r²SCAN+rVV10 run on Pt3IrAl4 in R3, -1% uniaxial strain along [0001] finished: volume = 14.2 Å³ per atom